Computed values

compound, system, theory, remark, result
amorphous phase of InGaZnO4 (3 K/ps quench), "O atom (neighbours Zn at 2.06 Å (which has 4 O), In at 2.11 Å (6 O), In at 2.23 Å (6 O), In at 2.29 Å (6 O)), defect-free, quenched sample 8", LAK ΔSCF on r2SCAN geometries, not checked against measurements; a learned potential made the glass, "EB(O 1s) − ⟨EB(O 1s, defect-free film)⟩ -0.44 eV"
(101) surface of α-cristobalite SiO2 bearing 2.4 trimethylsiloxy and 2.4 OH groups per square nanometer, "O atom (in a molecule with no bond to the surface; bonded to H and C; donating an H bond to O) of intact adsorbed HCOOH, coverage 0.61 per nm²", r2SCAN ΔSCF on r2SCAN+rVV10 geometries, "not checked against measurements; one of several forms of this termination; at best metastable, as a reacted form is lower", O 1s BE shift (ref. O bound to H and C in HCOOH gas) -1.87 eV; initial-state part of the O 1s shift (relative to O bonded to H and C in gaseous HCOOH) -0.51 eV; final-state (screening) part of the O 1s shift (relative to O bonded to H and C in gaseous HCOOH) -1.36 eV